Simulation summary

Formula  Space group  System  Method  Remark  Result
SrCu2Si2  I4/mmm, No. 139  Fuchs–Sondheimer p = 0, no grain-boundary scattering, averaged over orientations  RPBE + a Boltzmann size-effect model  not checked against measurements; its bulk resistivity comes from a calculation that missed its lab check  square-wire resistivity at 295 K (5 nm wide) 36.5 μΩ cm; square-wire resistivity at 295 K (10 nm wide) 23.6 μΩ cm; square-wire resistivity at 295 K (20 nm wide) 17.0 μΩ cm; square-wire resistivity at 295 K (50 nm wide) 13.1 μΩ cm
D022 Al3V  I4/mmm  (110) top surface, current in that plane and perpendicular to [1-11], single crystal with fully diffuse surfaces, D022 structure  r2SCAN + a Boltzmann size-effect model  not checked against measurements; its bulk resistivity comes from a calculation that missed its lab check  square-wire resistivity at 295 K (5 nm wide) 264 μΩ cm; square-wire resistivity at 295 K (10 nm wide) 155 μΩ cm; square-wire resistivity at 295 K (20 nm wide) 97.4 μΩ cm